Simulation summary

At the HSE06 level, CsICl6 (R-3) shows a calculated minimum direct band gap of 3.351 eV and a median optical transition energy E_med of 5.856 eV.
At the PET-OMAD-S (machine-learned potential) level, PbSnCdSe3 (I4mm) (remark: without LO-TO splitting) shows a highest phonon wavenumber at q = 0 (without LO–TO splitting) of 158 cm⁻¹.
At the r²SCAN-L level, F4 H2 Hg1 (C2/m, No. 12) (remark: doubtful) shows a direction-averaged hole mass m_h (harmonic mean) of 4.731 m_e.
According to r²SCAN+rVV10, C8H9NOS (P-1) (remark: doubtful) has a direction-averaged hole mass m_h (harmonic mean) of 3.208 m_e.
At the r2SCAN level, MoPtAl (Cmmm) shows a density of states N(E) averaged over approximately E_F ± 0.2 eV of 0.441 states/eV per atom.
At the HISS level, La2Rh4CuBi3 (P-4m2) shows a calculated energy band gap of 0.00 eV.
At the PET-OMat-S (machine-learned potential) level, Al2 Co2 Ga2 Mn1 (F222, No. 22) shows a highest phonon frequency at q = 0 for the cell used in the calculation of 394.9 cm⁻¹ and an E − E(P4mm ordering) of -0.092 meV per atom.
According to r2SCAN, NiAs-type aluminum phosphide (-1.5% (11-20) biaxial strain) has an a of 3.563 Å, a unit-cell edge length c of 5.631 Å, a crystallographic density D_x of 3.070 g/cm³, an average nearest-neighbor distance of 2.487 Å, a shortest P nearest-neighbour distance of 2.487 Å and a d_max from P to its first coordination shell of 2.512 Å. In experiments on unstrained AlP (cubic, F-43m), the density is 2.4 g/cm³ (300 K).
At the PBEsol level, InAl5As3Bi3 (P3m1) (on the lattice of InAl5As3Sb3) shows a Hill-averaged shear modulus G_H of 26.16 GPa, an isotropic Young's modulus in the Voigt–Reuss–Hill (VRH) scheme of 68.91 GPa, an elastic stiffness constant C11 of 101.9 GPa, an elastic stiffness constant C12 of 46.98 GPa, an elastic stiffness constant C13 of 38.39 GPa and an elastic stiffness constant C33 of 113.2 GPa.
According to LDA, AuTlBr4 (C2/m) (remark: doubtful: it includes the strain energy of another functional's geometry) has a ΔE_f of -0.61 eV per atom.
According to r²SCANh, HfZr3Se12 (Cm) has a calculated minimum direct band gap of 1.504 eV.
At the PBEsol level, In3 La1 Mg4 (P4/mmm, No. 123) shows a K_0 of 47 GPa.
At the PBEsol level, Ag1 Au3 Cd10 Mg2 (Cm, No. 8) shows a density of states N(E) averaged over approximately E_F ± 0.4 eV of 0.277 states/eV per atom.
According to PBEsol+D3, Bi1 Se3 Sn1 (R-3, No. 148) (remark: doubtful: the gap is so narrow that the bands may be crossed or inverted) has a calculated minimum direct band gap of 0.035 eV.
At the PBEsol level, Mn3 O6 W1 (R-3, No. 148) (remark: not the ground state) shows a lowest photon energy hν with α ≥ 10 μm⁻¹ of 0.943 eV, a 589 nm refractive index of 1.788 and a 193 nm refractive index of 2.041.
At the MACE-MPA-0 (machine-learned potential) level, CrRh3 (Pm-3m) (-1% biaxial strain in the (001) plane) shows an atomic volume of 13.7 A^3/atom.